{"compound": "HfSnS2Te2", "system": "two-dimensional structure", "method": "DFT-PBE", "remark": "doubtful", "work function [eV]": 5.27}
{"compound": "CuPt-ordered In0.5Ga0.5Sb", "system": "(0001)-plane biaxial strain: -1.5%", "method": "DFT-r2SCAN", "energy relative to the unstrained cell [meV/atom]": 4.904, "mean in-plane stress, positive in tension [GPa]": -1.656}
{"compound": "MgMn4S6", "space_group": "R-3, rhombohedral", "system": "(0001)-plane biaxial strain: -2.4%", "method": "DFT-PBE", "net magnetic moment [μB/atom]": 0.03}
{"compound": "HfGeZr2O8", "space_group": "P1, triclinic", "system": "-1.5% uniaxial strain parallel to [100]", "method": "DFT-PBE", "volume [Å³/atom]": 11.5}
{"compound": "Mn2GaAl2Ge", "space_group": "P4mm", "method": "DFT-PBEsol", "density of states within about 0.2 eV of the Fermi level [states/eV per atom]": 0.322, "spin polarisation near the Fermi level [%]": -5.80, "largest spin moment on one atom [μB]": 2.031}
{"compound": "TaTi2N3", "space_group": "R32, rhombohedral", "method": "DFT-r2SCAN", "density [g/cm³]": 8.715, "mean distance to the nearest neighbour [Å]": 2.168, "lattice constant a [Å]": 5.046, "lattice constant c [Å]": 8.263, "mean distance from the Ti site to its 6 nearest neighbours [Å]": 2.176}
{"compound": "ordered Mo0.25W0.75S2", "space_group": "Imm2, orthorhombic", "system": "biaxially strained by -3% in the (010) plane, cell otherwise fixed", "method": "r²SCAN+rVV10", "hole mass (harmonic mean over directions) [m_e]": 0.803, "energy relative to the unstrained cell [meV/atom]": 33.96, "mean in-plane stress, positive in tension [GPa]": -10.55}
{"compound": "SrMgF4", "space_group": "Cmc21, orthorhombic", "method": "DFT-PBE", "longest distance from Sr to its first shell of neighbours [Å]": 2.982}
{"compound": "Nb4VC5", "space_group": "R-3m, rhombohedral", "system": "under an applied pressure of 2 GPa", "method": "PBE+SOC", "density of states within about 0.2 eV of the Fermi level [states/eV per atom]": 0.422}
{"compound": "ZrS2", "space_group": "P-3m1, trigonal", "system": "(0001)-plane biaxial strain: -1%", "method": "DFT (LDA)", "hole mass (harmonic mean over directions) [m_e]": 0.562}
{"compound": "ordered Ta0.75Nb0.25Ge", "space_group": "Pmmm, orthorhombic", "method": "DFT (LDA)", "calculated band gap [eV]": 0.00}
{"compound": "Ti2CuAl3", "space_group": "Cm", "system": "+1.5% biaxial strain in the (010) plane", "method": "DFT-r2SCAN", "volume [Å³/atom]": 15.3}
{"compound": "Mg10AlAs", "space_group": "Amm2", "method": "SevenNet-l3i5 (machine-learned potential)", "volume [Å³/atom]": 21.8}
{"compound": "ordered Hf0.75Ti0.25C", "space_group": "Pmmm, orthorhombic", "method": "DFT-PBEsol", "volume [Å³/atom]": 11.7}
{"compound": "ordered In0.5Al0.5N", "space_group": "P3m1, trigonal", "system": "-4.5% uniaxial strain parallel to [0001]", "method": "PET-OMat-S (machine-learned potential)", "volume [Å³/atom]": 13.0}
{"compound": "TiMnO4", "space_group": "Cmmm, orthorhombic", "method": "DFT-r2SCAN", "largest spin moment on one atom [μB]": 2.836}
{"compound": "TaV3Si3Ge", "space_group": "Pmm2", "method": "DFT-PBEsol", "density of states within about 0.2 eV of the Fermi level [states/eV per atom]": 0.653}
{"compound": "Li2NbAsO6", "space_group": "R-3, rhombohedral", "method": "DFT-PBE", "bulk modulus [GPa]": 157}
{"compound": "TiTaGeSi3", "space_group": "C222, orthorhombic", "method": "r²SCAN+rVV10", "formation energy [eV/atom]": -0.45}
{"compound": "wurtzite BN", "method": "GW (G₀W₀@PBE)", "calculated band gap [eV]": 6.82, "observed": "BN (hexagonal (h-BN), P63/mmc): band gap = 5.8 eV (reflection)"}
{"compound": "Ge3C5", "space_group": "Cm, monoclinic", "method": "GFN1-xTB (tight binding)", "lowest optical phonon at the zone centre (negative if imaginary) [cm⁻¹]": -196.8}
{"compound": "LaFeSi", "space_group": "P4/nmm", "system": "+1% uniaxial strain along [110], other dimensions held", "method": "DFT-r2SCAN", "calculated band gap [eV]": 0.00}
{"compound": "α-Ga4GeO8", "space_group": "C2/m, monoclinic", "system": "[010]–[001] shear strain: +6.75%", "method": "GFN1-xTB (tight binding)", "energy relative to the unstrained cell [meV/atom]": 8.246, "shear stress [GPa]": 3.331}
{"compound": "Pb2SiC", "space_group": "P-6m2, hexagonal", "method": "PET-OMAD-S (machine-learned potential)", "remark": "doubtful: it includes the strain energy of another functional's geometry", "formation energy [eV/atom]": 2.13}
{"compound": "Ga3AlAs4", "space_group": "Amm2", "method": "DFT-PBE", "lattice constant a [Å]": 4.077, "lattice constant b [Å]": 8.147, "lattice constant c [Å]": 11.50, "density [g/cm³]": 4.658, "mean distance to the nearest neighbour [Å]": 2.490, "shortest distance from Ga to its first shell of neighbours [Å]": 2.496}
{"compound": "NbVC", "space_group": "P3m1, trigonal", "system": "(11-20)-plane biaxial strain: +3%", "method": "MACE-MPA-0 (machine-learned potential)", "volume [Å³/atom]": 13.0}
{"compound": "PbHgS2", "space_group": "R3m, rhombohedral", "method": "GLLB-SC", "calculated band gap [eV]": 1.39}
{"compound": "HfSnO4", "space_group": "Cmmm, orthorhombic", "system": "[010]–[001] shear strain: +3%", "method": "DFT-PBEsol", "mean distance to the nearest neighbour [Å]": 2.066, "shortest distance from O to its first shell of neighbours [Å]": 2.063, "longest distance from O to its first shell of neighbours [Å]": 2.099}
{"compound": "SrSnZr2O6", "space_group": "P4/mmm", "method": "HSE06@PBE", "calculated smallest direct gap [eV]": 4.170}
{"compound": "MoReS3Se", "system": "two-dimensional structure, biaxial strain ε∥ = +0.5%", "method": "DFT-PBE", "mean distance to the nearest neighbour [Å]": 2.419, "height between the outermost atoms [Å]": 3.409, "shortest distance from Re to its first shell of neighbours [Å]": 2.375, "longest distance from Re to its first shell of neighbours [Å]": 2.520}
{"compound": "CuBiSbCl", "space_group": "P3m1", "system": "at 0.5 GPa", "method": "PBE+D3(BJ)", "lattice constant a [Å]": 4.003, "lattice constant c [Å]": 8.327, "density [g/cm³]": 6.175, "mean distance to the nearest neighbour [Å]": 2.553, "shortest distance from Cl to its first shell of neighbours [Å]": 2.386, "longest distance from Cl to its first shell of neighbours [Å]": 2.386}
{"compound": "FeTe", "space_group": "Cmme, orthorhombic", "system": "biaxially strained by +2.4% in the (001) plane, cell otherwise fixed", "method": "DFT (LDA)", "density of states within about 0.4 eV of the Fermi level [states/eV per atom]": 0.843, "largest spin moment on one atom [μB]": 1.946, "observed": "unstrained FeTe (P4/nmm): ordered moment = 2 μB (for Fe, approximate value, slight excess Fe, neutron diffraction)"}